Simulation summary

Pd3Sr2As3 (space group Immm, orthorhombic)
functional: r²SCAN
volume: 21.1 Å³/atom

Pb2Se5 (space group P1, triclinic)
functional: r2SCAN+rVV10
density: 6.95 g/cm³
energy above competing phases: 88 meV/atom
cohesive energy: 3.11 eV/atom

Ti7Ni16SbO32 (space group P-43m, cubic)
functional: PBEsol
shear modulus: 52 GPa
Young's modulus: 142 GPa

Co3GdB2 (space group P6/mmm, hexagonal), (20-21) facet
functional: r²SCAN
work function: 3.66 eV

Al2SbAs (space group I-42d, tetragonal)
functional: r2SCAN+rVV10
static permittivity that screens a point charge: 11.0

AlCuTeSe (space group Cc, monoclinic)
functional: DD-r2SCANH with spin-orbit coupling
excess of the least direct gap over the band gap by DD-r2SCANH: 0.00 eV

Fe12Nd2P7 (space group P-6, hexagonal)
functional: r²SCAN
remark: 4f moments left out; the magnetic order is undecided
largest atomic moment: 2.88 μB
magnetisation: 0.00 T
size of the spin polarisation at Fermi level: 0.00 %
lead of parallel spins over the best other order: -31 meV per magnetic atom

Zr8C2N (space group C2/m), neutral N vacancy
functional: r²SCAN
change of the net moment by a vacancy: 0.00 μB